Calculations on Mn2Co3Al (Cmmm) with r2SCAN meta-GGA yield a ΔEf of -0.3 eV atom⁻¹.
With HSE06 hybrid DFT, we obtain for CdAl4P4Se (I-4) a calculated band gap Eg of 2.6 eV.
With r2SCAN0, we obtain for ScGeTe4 (C2/m) a calculated band gap Eg of 1.0 eV.
With r2SCAN meta-GGA, we obtain for HfTa3Ga2 (Fmm2) a r2SCAN full-QHA average linear CTE at room temperature of 7.4 ppm/K and a degree of cancellation of the positive thermal expansivity contribution by negative-γ phonon modes at room temperature (r2SCAN meta-GGA) of 0.00 %.